When adsorbed CO₂ on clean MgO(100) (molecularly adsorbed at 0.71 per nm²) is calculated with r2SCAN+rVV10, the shortest O(adsorbate)-Mg(surface) bond length is 2.14 angstrom, the shortest C(adsorbate)-O(surface) bond length is 1.43 angstrom and the largest Δd(C-O) on adsorption is 0.084 angstrom.